With DFT (PBEsol), we obtain for Sn2Ge5Si (Fmm2, No. 42) a calculated density of 5.174 g cm⁻³ and a mean nearest-neighbour distance of 2.491 Å. Calculations on PtHfS2Se2 (Pm, No. 6) (applied [010]–[100] shear of +3%) with r2SCAN+rVV10 yield a theoretical band gap Eg of 0.81 eV. With DFT (PBE), we obtain for rutile HfO2 (P42/mnm) a lowest optical-branch frequency at the BZ center (negative for an imaginary mode) of 94.03 cm-1, a relative permittivity εr (electronic contribution, averaged over directions) of 4.644, a long-wavelength index of refraction (isotropic average) of 2.155 and an extraordinary minus ordinary refractive index of 0.136. Experimentally, HfO2 (phase not stated) has an electronic permittivity of 4 (from refractive index squared) and a refractive index of 2.08 (at 600 nm, 298 K). With r2SCAN+rVV10, we obtain for ZnSe (P63/mmc) (remark: doubtful: it includes the strain energy of another functional's geometry) an energy relative to zinc blende of 304.2 meV per atom.